Compound & Space group & Case & Functional & Remark & Binding energy (positive for attraction) [eV] \\
\hline
Ru & P63/mmc & Si-Si pair (Si on Ru's site), 96-site supercell, 5.02 Å apart, on lattice sites 5.06 Å apart, sharing 1 host neighbour & r²SCAN & this method missed its lab check on indium's pairs in Cu and Ag; the interaction reaches far, so further shells and periodic images may matter & 0.089 \\
Mo & Im-3m & Cu-N pair (Cu on Mo's site and interstitial N), 108-site supercell, 1.92 Å apart, sharing 4 host neighbours, N beside 5 Mo & PBEsol on rescaled r2SCAN geometries & not checked against measurements; the interaction reaches far, so further shells and periodic images may matter & 0.786 \\